Calculated properties

PET-OMat-S (machine-learned potential) predicts that intermetallic Hf2CoPd9 in P4/mmm has a lowest zone-centre optic mode frequency (negative when imaginary) of 68.91 cm^-1.
MACE-MPA-0 (machine-learned potential) predicts that intermetallic MnRh5 in Cmmm has a lowest zone-centre optic mode frequency (negative when imaginary) of 133.7 cm^-1.
PBEsol predicts that Na2PdF3Cl in Amm2 has a lowest zone-centre optic mode frequency (negative when imaginary) of -42.19 cm^-1.
PBEsol predicts that intermetallic Ba2Li6In in P-3m1 has a lowest zone-centre optic mode frequency (negative when imaginary) of 60.15 cm^-1, a reflectivity at 589 nm of 67.03 %, a refractive index at 589 nm of 1.235, an extinction coefficient at 589 nm of 3.160, a refractive index at 193 nm of 0.588 and an extinction coefficient at 193 nm of 0.896.
rigid-ion Morse (force field) predicts that Zn2MgSi2O7 in P-421m has a lowest zone-centre optic mode frequency (negative when imaginary) of -54.94 cm^-1.
rVV10 predicts that uranic oxide in P6/mmm has a lowest zone-centre optic mode frequency (negative when imaginary) of -270.5 cm^-1, an optical absorption threshold at 10 per micron of 1.546 eV, a reflectivity at 589 nm of 41.09 %, a refractive index at 589 nm of 4.123, an extinction coefficient at 589 nm of 1.322 and a refractive index at 193 nm of 1.234.
PET-OMat-S (machine-learned potential) predicts that MoTeSe in Pmn21 has a lowest zone-centre optic mode frequency (negative when imaginary) of 91.72 cm^-1.
PET-MAD-S 1.6 (machine-learned potential) predicts that Nb2MoSiGe5 in C2 has a lowest zone-centre optic mode frequency (negative when imaginary) of 125.1 cm^-1.
PET-OMat-S (machine-learned potential) predicts that dinickel silicide in Fm-3m has a lowest zone-centre optic mode frequency (negative when imaginary) of 243.4 cm^-1.
PET-OMAD-S (machine-learned potential) predicts that Al3B4N5As2 in Imm2 has a lowest zone-centre optic mode frequency (negative when imaginary) of 93.84 cm^-1.
PET-OMat-S (machine-learned potential) predicts that intermetallic Ti2Nb3Co5 in P4/mmm has a lowest zone-centre optic mode frequency (negative when imaginary) of 57.48 cm^-1.
MACE-MPA-0 (machine-learned potential) gives intermetallic Rh4Ni2Pd3 in Immm a lowest zone-centre optic mode frequency (negative when imaginary) of 113.6 cm^-1.